AlNi6Nb (P-6m2) by r2SCAN meta-GGA -> density of states within about 0.2 eV of the Fermi energy 0.412 states/eV per atom
C11b PdTi2, under biaxial strain of -3% in the (100) plane by r2SCAN meta-GGA -> density of states within about 0.2 eV of the Fermi energy 0.633 states/eV per atom, Fermi-surface average of vF 4.133 10⁵ m/s, ΔE vs. the undeformed cell 21.77 meV atom⁻¹, mean in-plane normal stress in the tension-positive convention -7.332 GPa
Hf3Mn2In (Cmmm), on the lattice of Hf3Ti2In by r2SCAN meta-GGA -> density of states within about 0.2 eV of the Fermi energy 0.779 states/eV per atom, spin polarization ratio near the Fermi energy -23.92 %, largest local spin magnetic moment μ_spin 3.970 Bohr magnetons
vanadium digermanide (I4/mmm) by DFT-LDA -> density of states within about 0.2 eV of the Fermi energy 0.417 states/eV per atom, Fermi-surface average of vF 4.896 10⁵ m/s
Sn2TiTe6 (P-31m) by mTASK (remark: doubtful) -> density of states within about 0.2 eV of the Fermi energy 0.553 states/eV per atom
In4AuNi3 (Im-3m) by HSE06 hybrid DFT -> density of states within about 0.2 eV of the Fermi energy 0.228 states/eV per atom
Pd3Se2 (R32), under 5 GPa by PBEsol+SOC -> density of states within about 0.2 eV of the Fermi energy 0.351 states/eV per atom
Os3V2 (I4/mmm) by r2SCAN meta-GGA -> density of states within about 0.2 eV of the Fermi energy 0.764 states/eV per atom
In2AuCu2 (P3m1) by HSE06 hybrid DFT -> density of states within about 0.2 eV of the Fermi energy 0.233 states/eV per atom
NiTaTi2 (P4/mmm), using the Ti2MoNi cell parameters by WC -> density of states within about 0.2 eV of the Fermi energy 1.126 states/eV per atom, Fermi-surface average of vF 3.368 10⁵ m/s
NiMoTi2 (Fm-3m) by HSE06 hybrid DFT -> density of states within about 0.2 eV of the Fermi energy 0.318 states/eV per atom, Fermi-surface average of vF 5.321 10⁵ m/s
W2ZrTa3 (P4/mmm), using the Ta3NbW2 cell parameters by r2SCAN-L -> density of states within about 0.2 eV of the Fermi energy 0.982 states/eV per atom
AlWZrC (P-3m1) by BEEF-vdW -> density of states within about 0.2 eV of the Fermi energy 0.369 states/eV per atom
HfTi3Zn4 (I4/mmm) by PBEsol+SOC -> density of states within about 0.2 eV of the Fermi energy 0.955 states/eV per atom
In4Se3 (R-3m), on the lattice of In4Te3 by r2SCAN meta-GGA -> density of states within about 0.2 eV of the Fermi energy 0.421 states/eV per atom
AlGaLa (C2/m) by HSE06 hybrid DFT -> density of states within about 0.2 eV of the Fermi energy 0.375 states/eV per atom
SnGaMg4 (P4/mmm) by rVV10 -> density of states within about 0.2 eV of the Fermi energy 0.367 states/eV per atom
Ba2AuIn3 (Cm) by PBEsol+D3(BJ) -> density of states within about 0.2 eV of the Fermi energy 0.680 states/eV per atom
Al3Cu2Y (P6/mmm), [0001]–[11-20] shear strain: +4.5% by r2SCAN-L -> density of states within about 0.2 eV of the Fermi energy 0.254 states/eV per atom, ΔE vs. the undeformed cell 8.443 meV atom⁻¹, shearing stress 3.653 GPa
ZnInNb4C2 (P-6m2) by DFT (PBEsol) -> density of states within about 0.2 eV of the Fermi energy 0.378 states/eV per atom, GH 107.1 GPa, Young's modulus (Voigt–Reuss–Hill average) 266.6 GPa, elastic tensor component C11 331.5 GPa, elastic tensor component C12 97.75 GPa, elastic tensor component C13 109.8 GPa
CdAgY4 (P4/mmm) by rSCAN -> density of states within about 0.2 eV of the Fermi energy 1.571 states/eV per atom
AuAsSe (Cm), using the AuAsTe cell parameters by HSE06+D3(BJ) -> density of states within about 0.2 eV of the Fermi energy 0.199 states/eV per atom
NiIrMnV (Pmmm), under uniaxial strain of -2% in the [100] direction by WC (remark: doubtful) -> density of states within about 0.2 eV of the Fermi energy 0.904 states/eV per atom, Fermi-surface average of vF 3.046 10⁵ m/s, spin polarization ratio near the Fermi energy 0.17 %, largest local spin magnetic moment μ_spin 2.368 Bohr magnetons
In4SSe (C2/m) by DFT-LDA -> density of states within about 0.2 eV of the Fermi energy 0.292 states/eV per atom